Calculated properties

DFT-LDA predicts that B1 lead selenide (-2.4% (001) biaxial strain, out-of-plane dimension fixed) has a lowest zone-centre optic mode frequency (negative when imaginary) of 37.99 1/cm.